First-principles data

bare Mo(110) versus α-cristobalite SiO2(101) with 4.9 single silanols per nm², initial uptake of bis(ethylbenzene)molybdenum with no inhibitor, precursor pressure of 10 Pa by transition-state theory on r²SCAN+rVV10 (no better than guessing on published processes) (remark: this method missed its lab check on sticking probabilities; first steps on ideal surfaces, not a film's selectivity; the limits are for a further step that takes 1 s or no time; this approach missed its lab check on selectivity; uptake on Mo(110) may be too high; uptake on hydroxylated cristobalite may be too low) => lower limit of log10 of the uptake rate on Mo(110) over that on hydroxylated cristobalite (150 °C) 10.8, lower limit of log10 of the uptake rate on Mo(110) over that on hydroxylated cristobalite (250 °C) 9.9, lower limit of log10 of the uptake rate on Mo(110) over that on hydroxylated cristobalite (350 °C) 9.3, upper limit of log10 of the uptake rate on Mo(110) over that on hydroxylated cristobalite (150 °C) 13.0, upper limit of log10 of the uptake rate on Mo(110) over that on hydroxylated cristobalite (250 °C) 14.2, upper limit of log10 of the uptake rate on Mo(110) over that on hydroxylated cristobalite (350 °C) 15.1